DFT results

PBEsol run on ordered MgS0.75Te0.25 (#6) finished: mean bond length at the Te site for 4-fold coordination = 2.751 Å
PBE run on Zn8Se2Te3S3 (Pm) finished: mean bond length at the Te site for 4-fold coordination = 2.616 Å, mean bond length at the S site for 4-fold coordination = 2.410 Å
PBEsol run on CaY2Te3Se (#6) finished: mean bond length at the Te site for 4-fold coordination = 3.056 Å, mean bond length at the Se site for 4-fold coordination = 2.907 Å
PBEsol run on Mg5HgSTe5 (Cm) finished: mean bond length at the Te site for 4-fold coordination = 2.786 Å